DFT-HSE06 predicts that Si1 Ti1 V1 (P4/nmm, no. 129) has a density of states within about 0.2 eV of the Fermi level of 0.424 states/eV per atom.

DFT (LDA) gives Ag2 Ga3 Zn3 (R32, no. 155) a density of states within about 0.2 eV of the Fermi level of 0.164 states/eV per atom.

SevenNet-l3i5 (machine-learned potential) predicts that Al1 In3 P2 Sb2 (Pm, no. 6) has an elastic Debye temperature of 219.2 K.

DFT-r2SCAN predicts that Mg2 N4 Si1 Sn1 (I-4, no. 82) (biaxially strained by -3% in the (001) plane) has a lowest optical phonon at the zone centre (negative if imaginary) of 225.5 cm⁻¹, a mean electronic relative permittivity of 4.783, a long-wavelength refractive index (mean over directions) of 2.187 and a birefringence (extraordinary less ordinary index) of 0.088.